Computed values

Within LAK, CoCu intermetallic (Cmme) is found to have a DOS within ~0.2 eV of E_F of 0.605 states/eV per atom, a mean magnitude of the group velocity on the Fermi surface of 4.776 10⁵ m/s, a spin polarization ratio near the Fermi energy of -52.71 % and a largest single-site spin moment (m_max) of 2.023 μ_B. Within r2SCAN+D3(BJ), AuGaSSe (Cm) (-1% biaxial strain in the (001) plane) (remark: doubtful) is found to have a DOS within ~0.2 eV of E_F of 0.087 states/eV per atom. NbSe3TeW (P3m1) was studied in rev-vdW-DF2, where its DOS within ~0.2 eV of E_F equals 0.514 states/eV per atom. Cd2YCP (P4mm) (on the lattice of Mg2YCP) was studied in r2SCAN+rVV10, where its DOS within ~0.2 eV of E_F equals 0.150 states/eV per atom. zirconium diselenide (ZrSe2) (Fm-3m) was studied in GFN1-xTB (tight binding), where its DOS within ~0.2 eV of E_F equals 1.062 states/eV per atom, its mean magnitude of the group velocity on the Fermi surface equals 1.328 10⁵ m/s and its structural energy difference relative to the P42/nmc form equals 25.57 meV per atom. Within PBEsol, MoAl intermetallic (Cmmm) (+4.5% [100] uniaxial strain, lateral dimensions fixed) is found to have a DOS within ~0.2 eV of E_F of 0.652 states/eV per atom and a uniaxial stress (tension positive) of 11.32 GPa. Si2CGe (R3m) was studied in PBE+D3, where its DOS within ~0.2 eV of E_F equals 0.093 states/eV per atom. Within LDA, ZrN (P63/mmc) (on the lattice of NbN) is found to have a DOS within ~0.2 eV of E_F of 0.311 states/eV per atom and a mean magnitude of the group velocity on the Fermi surface of 5.114 10⁵ m/s.